Computed values

[r2SCAN+rVV10] TlPrTe2 (space group R-3m), (0001) surface (remark: 4f levels left out): ionization potential = 4.08 eV